Computed values

crystal, space group, theory, result
BaAt3, P21/m, r2SCAN+rVV10, mean Bader basin volume V_Bader of Ba 29.0 Å3; mean Bader basin volume V_Bader of At 52.4 Å3
Co(H3PO4)2(H2PO4)2, P-1, r2SCAN+U+rVV10, mh* at 16° from [110] 25 m₀; effective hole mass along a direction 19° from the a axis 37 m₀